Computed values

amorphous In-Ga-Zn oxide (In:Ga:Zn = 5:1:6), In atom (bonded to 5 O; 3.37 Å from the defect) at an O vacancy with one H 2.4 Å away (charge -1; as H on metal; the missing O was bonded to 1 In and 2 Zn; the metals nearest to the vacant site are Zn at 1.5 Å, Zn at 1.6 Å, In at 2.4 Å, Zn at 2.8 Å and Zn at 2.9 Å) by HSE06 on r2SCAN geometries (remark: such values missed their lab check, which had only other elements; a learned potential made the glass; it may ionize in a larger cell; metals trap two of the electrons, and in HSE06 such forms are almost never as stable as charge +1) => quadrupole coupling C_Q of ¹¹⁵In 296 MHz
the aqueous cleavage of the Si-O bond of Si(OH)2F-OSiH3 (a cluster model of SiO2) by water (helped by H3PO4), 3 further explicit waters, etchant at 1 mol/L, associative path by r2SCAN-D4/SMD//B3LYP-D4 (remark: this method missed its lab check) => Gibbs energy of the reactant complex relative to the separated reactants (25 °C) 5.8 kJ/mol
the C40 TaSi2(0001) / 7 atomic planes of Ta-terminated rock-salt TaN(111) / C40 TaSi2(0001) junction, listed from the bottom up, matched at 3:7:3 surface cells, strained by up to 0.4%, each crystal's close-packed rows turned from the last one's by 17° then 17° by PBEsol (remark: the same calculation in r2SCAN missed its lab check; an idealized interface) => work of adhesion (between the lower TaSi2 and the TaN) 4.96 J/m²
CHCHCCCHCHC* dissociation into CCHCHCC* and C$_{2}$H$_{2}$* on Ir(100) by harmonic transition-state theory on optB88-vdW//rev-vdW-DF2 (remark: the same calculation in rev-vdW-DF2 missed its lab check on barriers) => log10 of the forward rate constant in s⁻¹ (200 °C) -0.9, log10 of the forward rate constant in s⁻¹ (300 °C) 1.6, log10 of the forward rate constant in s⁻¹ (400 °C) 3.3, log10 of the backward rate constant in s⁻¹ (300 °C, per site at unit coverages) 0.4
a single Ir adatom at a B step (with a triangular microfacet) of fcc Co(111) by transition-state theory on RPBE (remark: the same calculation in r2SCAN+rVV10 missed its lab check on barriers; the adatom is metastable, as it's lower once it enters or rearranges the surface) => rate per path of descending the step by a hop (25 °C) 2.5e-05 s⁻¹, rate per path of descending the step by a hop (100 °C) 0.061 s⁻¹, rate per path of descending the step by a hop (250 °C) 440 s⁻¹, rate per path of descending the step by a hop (400 °C) 60000 s⁻¹
amorphous Ga-Zn-O with Ga:Zn = 5:1, Ga atom (bonded to 4 O; 3.65 Å from the defect) at an O vacancy (charge 0; the missing O was bonded to 2 Ga and 1 Zn; nearest metals Zn at 1.6 Å, Ga at 1.7 Å, Ga at 1.7 Å, Ga at 3.2 Å and Ga at 3.7 Å) by HSE06 on r2SCAN geometries (remark: such values missed their lab check; a learned potential made the glass) => quadrupole coupling C_Q of ⁷¹Ga 15.3 MHz
amorphous In-Zn-O with In:Zn = 1:3, O atom (neighbours Zn at 1.97 Å (which has 4 O), Zn at 2.11 Å (4 O), In at 2.18 Å (5 O), In at 2.26 Å (6 O); 2.54 Å from the defect) at interstitial H (charge -1; as H on metal; nearest metals Zn at 1.6 Å, In at 1.9 Å, Zn at 2.4 Å, Zn at 3.1 Å and Zn at 3.4 Å) by LAK ΔSCF on r2SCAN geometries (remark: not checked against measurements; a learned potential made the glass; usually not the lowest form at this charge; without the cell's charged background, about 0.2 eV higher per unit of positive charge) => core-level O 1s binding-energy shift (relative to its element's mean in the defect-free film) -0.79 eV
HCHO* → HCO* + H* on Ru(0001) at a p-cymene precoverage of 0.6 nm⁻², 1.59 nm² cell, cymene: p-cymene by harmonic transition-state theory on RPBE//rev-vdW-DF2 (remark: any barrier to entering the layer is left out) => log10 of the reaction probability per collision from the gas (300 °C, if the layer doesn't block it) -0.3